DFT results

At the B3LYP level, cubic O₈Te₃Zr [Ia3̄] shows a computed min. direct gap of 5.45 eV.
At the revPBE+D3 level, tetragonal Ge₂MnNa₂Se₆ [I4/mcm] (remark: D3 may have made this false; in its own antiferromagnetic order) shows a magnetization M of 0.00 μB per atom.